## C, sheet, -3% biaxial strain in its plane
PET-OMat-S (machine-learned potential) results
E(ε) − E(0): 64.97 meV per atom
avg. in-plane σ_2D (tension > 0): -14.25 N/m

## TiNi2Cu in Fm-3m, lattice fixed to that of TiNi2Au
DFT-r2SCAN results
DOS near E_F (about ±0.2 eV): 0.916 states/eV per atom
average Fermi velocity: 3.424 10⁵ m/s
largest on-site spin moment: 0.036 μ_B

## In4Se3S in P3m1
PET-MAD-S 1.6+D3(BJ) (machine-learned potential) results
minimum optical phonon frequency ω_min at the Γ point (imaginary modes negative): 19.34 1/cm

## Ca2AlBiO6 in Fm-3m, at 6 GPa
DFT-r2SCAN results
unit cell dimension a: 7.749 angstrom
crystal density: 5.883 g/cc
mean nearest-neighbor separation: 2.047 angstrom
average of the 12 shortest interatomic distances from the Ca site: 2.741 angstrom

## ZrTiSiGe in Pm
DFT-PBE results
DOS near E_F (about ±0.2 eV): 0.537 states/eV per atom

## Al3As2Sb in P3m1
DFT-r2SCAN results
remark: doubtful: it includes the strain energy of another functional's geometry
E_f: -0.47 eV atom⁻¹

## YAlGa2N4 in I-4
DFT-PBEsol results
calculated lowest direct band-gap energy E_dir: 2.497 eV

## rock salt chromium(III) nitride
DFT-PBE results
remark: not the ground state
total magnetic moment per atom: 1.25 μ_B/atom